DFT results

Compound; Space group; Case; Method; Theoretical band gap [eV]; expt.
Sc₄Sb₃Se; Cmmm; (001) plane strained biaxially by +0.5%; GGA-PBEsol; 0.00; -
ZrSe₃; Cmcm; 4 GPa; HSE06+D3(BJ); 0.46; ZrSe3 (ZrSe3 type, P21/m) at ambient pressure: optical gap = 1.2 eV (optical absorption)
Pd4InSn2Sb; Pmm2; on the lattice of Ni4InSn2Sb; r²SCAN; 0.00; -
Ni₂Pd₂Au₃In₂; P1̄; P1̄-type order, 57% pairs of dissimilar atoms; HSE06; 0.00; -